## an O vacancy near the interface of orthorhombic HfO2(100) on amorphous SiO2, 4.5 Å into the orthorhombic HfO2 from interface 1, at a site bonded to 3 Hf
HISS results
remark: one site in one model; the same calculation in HSE06 missed its lab check
ε(+1/0) − E$_{VBM}$ (orthorhombic HfO$_{2}$): 4.89 eV
ε(0/-2) − E$_{VBM}$ (orthorhombic HfO$_{2}$): 6.12 eV